{"compound": "trigallium heptachloride (Ga₃Cl₇)", "space_group": "Pna2₁", "method": "r²SCAN+rVV10", "formation energy from the elements [eV per atom]": -1.3}
{"compound": "Cs₅NpSe₆", "space_group": "C2/m", "method": "r²SCAN+rVV10", "formation energy from the elements [eV per atom]": -1.3}
{"compound": "bismuth metasilicate (Bi₂SiO₅)", "space_group": "Pnma", "method": "r2SCAN", "formation energy from the elements [eV per atom]": -1.9}
{"compound": "AgGaGe₂O₆", "space_group": "C2/c", "method": "r2SCAN", "formation energy from the elements [eV per atom]": -1.6}